harmonic transition-state theory on optB88-vdW//rev-vdW-DF2 gives the reaction Al(CH3CH(CH2)CH3)(Me-amd)* → Al(CH3CH(CH2)CH3)* + Me-amd* on Al-terminated RuAl(100) (Me-amd: N,N'-dimethylacetamidinate) (remark: the same calculation in rev-vdW-DF2 missed its lab check on barriers; a lower minimum than the products' lies just after the saddle) a log10 of the backward rate constant in s⁻¹ (300 °C, per site at unit coverages) of 11.1.
harmonic transition-state theory on RPBE//rev-vdW-DF2 gives AlHCl2(a) → AlCl2(a) + H(a) on CoAl(110)-Al/Co a log10 of the backward rate constant in s⁻¹ (300 °C, per site at unit coverages) of 12.1 and a log10 of the reaction probability per collision from the gas (300 °C) of 0.0.
harmonic transition-state theory on r2SCAN+rVV10//rev-vdW-DF2 gives the reaction TaCl5* + AlI3* → AlClI3* + TaCl4* on the Al-terminated Al3Ta(110) surface (remark: the same calculation in rev-vdW-DF2 missed its lab check on barriers; a bond is so stretched that an adsorbate may be little more than its pieces; the program warned about an electronic state; the path may rise further; a much lower path may exist; only an estimate, as no saddle converged; further bonds break past the saddle) a log10 of the backward rate constant in s⁻¹ (300 °C, per site at unit coverages) of -4.9.
harmonic transition-state theory on RPBE//rev-vdW-DF2 gives the reaction SiCl3F(a) → SiCl2F(a) + Cl(a) on RhSi(011) in the MnP structure with Si termination (axes b < a < c) (remark: further bonds break past the saddle) a log10 of the backward rate constant in s⁻¹ (300 °C, per site at unit coverages) of -5.1 and a log10 of the reaction probability per collision from the gas (300 °C) of -16.1.
harmonic transition-state theory on RPBE//rev-vdW-DF2 predicts that hydrogenation of the surface acac ligand to Hacac* by CH3OH*, leaving CH3O*, on Ru(10-15) (Hacac: acetylacetone (enol), acac: acetylacetonate) has a log10 of the backward rate constant in s⁻¹ (300 °C, per site at unit coverages) of 8.8.
harmonic transition-state theory on optB88-vdW//rev-vdW-DF2 predicts that Al(CH3)2Br(a) → Al(CH3)2(a) + Br(a) on the Al-terminated (110) face of Al3Ti (remark: the same calculation in rev-vdW-DF2 missed its lab check on barriers; only an estimate, as no saddle converged) has a log10 of the backward rate constant in s⁻¹ (300 °C, per site at unit coverages) of 12.1 and a log10 of the reaction probability per collision from the gas (300 °C) of 0.0.
harmonic transition-state theory on r2SCAN+rVV10//rev-vdW-DF2 predicts that the reaction SiF2I* → SiFI* + F* on Si-terminated C49-TiSi2(021) (axes a < c < b) (remark: the same calculation in rev-vdW-DF2 missed its lab check on barriers) has a log10 of the backward rate constant in s⁻¹ (300 °C, per site at unit coverages) of 4.7.
harmonic transition-state theory on r2SCAN+rVV10//rev-vdW-DF2 gives SiHI3(a) → SiI3(a) + H(a) on the Si-terminated (10-12) face of NbSi2 (remark: the same calculation in rev-vdW-DF2 missed its lab check on barriers; the path may rise further; only an estimate, as no saddle converged) a log10 of the backward rate constant in s⁻¹ (300 °C, per site at unit coverages) of 6.6 and a log10 of the reaction probability per collision from the gas (300 °C) of 0.0.
harmonic transition-state theory on r2SCAN+rVV10//rev-vdW-DF2 predicts that the dissociation of adsorbed MoOBr2 into adsorbed MoBr2 and O on Mo(321) (remark: the same calculation in rev-vdW-DF2 missed its lab check on barriers; further bonds break past the saddle) has a log10 of the backward rate constant in s⁻¹ (300 °C, per site at unit coverages) of 5.7.
harmonic transition-state theory on r2SCAN+rVV10//rev-vdW-DF2 gives NH3(a) + Cl(a) → NH2(a) + HCl(a) on NiSi2(111) (Si-terminated) (remark: the same calculation in rev-vdW-DF2 missed its lab check on barriers) a log10 of the backward rate constant in s⁻¹ (300 °C, per site at unit coverages) of 13.1.
harmonic transition-state theory on RPBE//rev-vdW-DF2 gives PF2(a) → PF(a) + F(a) on IrAl(110)-Al/Ir (remark: an adsorbate has partly split; the saddle has no imaginary mode on a rigid slab; an earlier saddle may be higher) a log10 of the backward rate constant in s⁻¹ (300 °C, per site at unit coverages) of 9.5.
harmonic transition-state theory on optB88-vdW//rev-vdW-DF2 predicts that the reaction AlH3* + CuCl* → AlH3Cl* + Cu* on Al-terminated θ-CuAl2(001) (remark: the same calculation in rev-vdW-DF2 missed its lab check on barriers; the surface itself rearranges; the saddle is only one stage's, and another may be higher; DFT didn't follow the whole path) has a log10 of the backward rate constant in s⁻¹ (300 °C, per site at unit coverages) of 9.1.
harmonic transition-state theory on rev-vdW-DF2 gives the reaction cyclo[C(CH2CH3)(Si)CHCHCHCH]* → (EtCp)* + Si* on Ni-terminated δ-Ni2Si(100) (axes b < a < c) (remark: this method missed its lab check on barriers; the surface itself rearranges) a log10 of the backward rate constant in s⁻¹ (300 °C, per site at unit coverages) of 7.1.
harmonic transition-state theory on optB88-vdW//rev-vdW-DF2 gives the reaction N(CH3)2* + NH3* → HN(CH3)2* + NH2* on Mo/N-terminated β-Mo2N(001) (remark: the same calculation in rev-vdW-DF2 missed its lab check on barriers) a log10 of the backward rate constant in s⁻¹ (300 °C, per site at unit coverages) of 11.0.
harmonic transition-state theory on rev-vdW-DF2 gives CoH(PF3)2(a) → Co(PF3)2(a) + H(a) on CoSi(100)-Co/Si (remark: this method missed its lab check on barriers; a bond is so stretched that an adsorbate may be little more than its pieces) a log10 of the backward rate constant in s⁻¹ (300 °C, per site at unit coverages) of 11.0.
harmonic transition-state theory on r2SCAN+rVV10//rev-vdW-DF2 gives the reaction SiClI2* → SiClI* + I* on Ni/Si-terminated NiSi(111) (remark: the same calculation in rev-vdW-DF2 missed its lab check on barriers; the surface itself rearranges; a bond is so stretched that an adsorbate may be little more than its pieces) a log10 of the backward rate constant in s⁻¹ (300 °C, per site at unit coverages) of 2.9.